| crystal | symmetry | functional | ΔEf [eV per atom] |
|---|---|---|---|
| Hf-Nb compound Hf4Nb3 | No. 44 | DFT (LDA) | 0.16 |